β-Si3N4(0001) passivated by 6.0 NH2 and 6.0 NH per nm², etch step (*N)SiF3 + H2O(g) + H2O(g) → *NH + H2O(g) + SiF3(OH)(g) (H2O breaking the last Si-N back bond, with a second H2O as the proton's relay; once the site has reacted with 2 HF; the site also has a dative bond), 1.50 nm^2 surface supercell by r2SCAN+rVV10 (remark: this method missed its lab check on barriers; a higher saddle may lie on the way; other bonds change too; the reference surface relaxed to a lower form) -> ΔE‡ relative to the adsorbed state 0.98 eV, apparent activation barrier relative to the separated reactants -0.21 eV
clean 2×1 surface of pseudomorphic Si0.5Ge0.5(001) with the Si in-plane lattice parameter (in-plane strain −2.0%), reaction BH3(g) → BH2* + H* (dissociative adsorption) at the two atoms of one dimer (bare Si and bare Si), periodic surface cell, 2.36 nm² by rev-vdW-DF2//r2SCAN+rVV10 (remark: r2SCAN+rVV10 missed its lab check on barriers; one random arrangement of the alloy) -> transition-state energy relative to the adsorbed state 0.09 eV, relative energy of the transition state (zero = separated reactants) -1.76 eV, backward reaction barrier 0.04 eV
Si(111) with a monolayer of H (one on each outermost Si atom), etch step (*Si)SiH2F + H2O(g) → *SiH + SiH2F(OH)(g) (H2O breaking the last Si-Si back bond), supercell cross-section 1.15 nm² by r2SCAN+rVV10 (remark: this method missed its lab check on barriers) -> intrinsic activation barrier (referenced to the adsorbed reactants) 1.16 eV, transition state energy E_TS referenced to the free reactants 0.94 eV, reverse activation energy relative to the adsorbed products 2.00 eV, overall reaction barrier, taken as the greatest climb from any state to a later one on the energy profile including desorption 1.16 eV
a-SiO2 (4.1 OH/nm²), reaction O-H* + Mo(C6H6)2 → O-Mo(C6H6)(C6H6·H)* at a full inhibitor layer of (dimethylamino)trimethylsilane (bound by SiMe3(NMe2) + H* → SiC3H9* + C2H7N; 2.8 per nm²), simulation cell cross-section 1.45 nm² by ωB97M-V//r2SCAN+rVV10 (remark: not checked against measurements; a spectator ligand has slipped on or left its metal; one patch of a glass that a learned potential made; the slab has a lower form) -> ΔE‡ (from the adsorbed state) 3.65 eV